Simulation summary

When the reaction Cu(cod)* → Cu(cyclo[CH2CH2CHCHCH2CHCHCH])* + H* on Al/Cu-terminated η2-CuAl(001) (axes b < c < a) (cod: 1,5-cyclooctadiene) is calculated with RPBE//rev-vdW-DF2 (remark: this method puts whole depositions too far uphill), the reaction energy relative to isolated adsorbed species, without coadsorbate interactions is 0.29 eV.
When the reaction Zn(C2H5)2(g) → ZnC2H5* + C2H5* (dissociative adsorption; ZnC2H5 goes to the N atom and C2H5 to the Ga atom) at two top atoms that face each other across a trough (bare Ga and bare N) on GaN(10-10) surface without adsorbates (1.32 nm² cell) is calculated with r2SCAN+rVV10 (remark: not checked against measurements), the reaction energy with the separated reactants as the zero of energy, to the product is -2.28 eV.
We ran r2SCAN+rVV10//rev-vdW-DF2 on H2* → 2 H* on the (110) facet of IrAl, Al/Ir-terminated and precovered with 8.8 Cl per nm² (1.02 nm² cell) (remark: not checked against measurements; the surface itself rearranges) and found that its reaction energy relative to isolated adsorbed species, without coadsorbate interactions is -0.52 eV.
We ran rev-vdW-DF2 on CH3OH* dissociation to CH2OH* + H* at the (100) surface of iridium (remark: not checked against measurements) and found that its reaction energy relative to isolated adsorbed species, without coadsorbate interactions is -0.49 eV.
We ran r2SCAN+rVV10//rev-vdW-DF2 on CHCHCCH(ads) → C2H2(ads) + CHC(ads) on mixed-terminated (Hf/N) HfN(100) (remark: not checked against measurements) and found that its reaction energy relative to isolated adsorbed species, without coadsorbate interactions is 0.64 eV.
We ran RPBE//r2SCAN+rVV10 on the reaction O-AlMe(OiPr)* + H2O → O-AlMe(OH)* + iPrOH (co-reactant's ligand exchange; following O-H* + AlMe2(OiPr) → O-AlMe(OiPr)* + CH4; the grafted Al is bonded to one O and one OH of the surface) on hydroxylated α-cristobalite SiO2(101) (single silanols, 4.9 OH/nm²) (1.63 nm² cell) (remark: not checked against measurements) and found that its E(separated products) − E(separated reactants) is 0.13 eV, its ΔE from infinitely separated reactants to infinitely separated products for the best of the sites tested is -0.20 eV, its energy change on going from infinitely separated reactants to surface-bound products, before any desorb is -0.50 eV and its desorption energy of the gas-phase product is 0.63 eV.
When the surface reaction Si3H8(ads) + Br(ads) → SiH3SiH2SiH2(ads) + HBr(ads) on Si-terminated HfSi(210) (lattice parameters b < c < a) is calculated with optB88-vdW//rev-vdW-DF2 (remark: not checked against measurements; an adsorbate has partly split), the reaction energy relative to isolated adsorbed species, without coadsorbate interactions is 1.23 eV.
We ran HSE06-D3(BJ)//r2SCAN+rVV10 on the etch step (*Si)SiI3 → *SiI + SiI2(g) (SiI2 leaving; once the site has reacted with 2 HI) on dimerized Si(100)-(2×1) with one terminal Si-H bond per dimer atom (1.18 nm² cell) (remark: r2SCAN+rVV10 missed its lab check on desorption; may include the relief of strain in an etched pit) and found that its net energy change of the reaction ending in isolated products is 1.88 eV and its desorption energy of the gas-phase product is 0.91 eV.